r2SCAN gives rhombohedral BiFeO<sub>3</sub> a total magnetic moment per atom of 0.00 μ_B/atom. Experiment gives BiFeO3 (perovskite) a saturation moment per atom of 0.01 μB (in a saturating field, 5 K, weak ferromagnetism of canted antiferromagnet, epitaxial film, SQUID magnetometry).
ensemble Monte Carlo (on r2SCAN's valleys corrected by HSE06) predicts that MgHfN2 [I41/amd] has a mean electron velocity over the first 50 nm of travel (E = 300 kV/cm) of 2.96 10⁷ cm/s and an electron drift velocity under an applied field of 300 kV/cm of 2.61 10⁷ cm/s.